First-principles data

Q: What does r²SCAN+rVV10, against HSE06's band edges give for a Sb substitutional on Se (Sb<sub>Se</sub>) in orthorhombic Sn<sub>2</sub>SiSe<sub>4</sub> (space group P2<sub>1</sub>2<sub>1</sub>2<sub>1</sub>, no. 19)?
A: The defect's donor level, below the conduction-band bottom is 1.33 eV, the Sb's acceptor level above the valence-band top is 0.78 eV and the defect's deepest level, from the nearer band edge is 0.78 eV.

Task: estimate the r²SCAN+rVV10 result for CsK2In2AlSe6 (space group C2).
Answer: formation energy -1.2 eV per atom

Task: estimate the r2SCAN result for hexagonal Ba<sub>2</sub>Sr<sub>2</sub>CuAsS<sub>3</sub> (space group P6<sub>3</sub>/mmc, no. 194).
Answer: volume 28 Å³ per atom

Task: estimate the r²SCAN+rVV10 result for orthorhombic InGaSb<sub>2</sub> (space group Pmc2<sub>1</sub>, no. 26).
Answer: density 5.65 g/cm³, energy above competing phases 22 meV/atom and cohesive energy 3.00 eV/atom

Task: estimate the r²SCAN+rVV10 result for the (0001) surface of Cs2Sr2Te3 (space group R-3m).
Answer: semilocal ionisation energy 1.46 eV and semilocal electron affinity -0.58 eV

Task: estimate the the study of adsorption in BEEF-vdW (on RPBE's structures) result for the (11-21) surface plane of Fe2P-type Pt<sub>2</sub>Ge (space group P-62m, no. 189).
Answer: spread of the adsorption energy of O over BEEF-vdW's ensemble 0.22 eV, spread of the adsorption energy of OH over BEEF-vdW's ensemble 0.14 eV and spread of the adsorption energy of O less that of OH over BEEF-vdW's ensemble 0.17 eV

Task: estimate the r2SCAN result for monoclinic Ba<sub>2</sub>Ca<sub>3</sub>O(O<sub>2</sub>)<sub>4</sub> (space group C2, no. 5).
Answer: formation energy -2.2 eV per atom

Q: What does r2SCAN give for hexagonal Mg<sub>2</sub>IrGa (space group P6<sub>3</sub>/mmc, no. 194)?
A: The shear modulus is 44 GPa and the Young's modulus is 115 GPa.

Q: What does r2SCAN give for trigonal Li<sub>7</sub>GaNb<sub>8</sub>O<sub>16</sub> (space group P-3m1, no. 164)?
A: The bulk modulus is 157 GPa.

Q: What does PBEsol give for orthorhombic Sr<sub>2</sub>NiBi (space group Pnma, no. 62)?
A: The formation energy is -0.5 eV per atom.

Q: What does r2SCAN give for the (010) surface plane of orthorhombic Pd<sub>2</sub>Hg<sub>2</sub>Al (space group Cmmm, no. 65)?
A: The work function is 4.3 eV.

Q: What does r²SCAN+U give for orthorhombic LiCo<sub>2</sub>O<sub>4</sub> (space group Imma, no. 74)?
A: The magnetic moment is 0.0 μB per atom.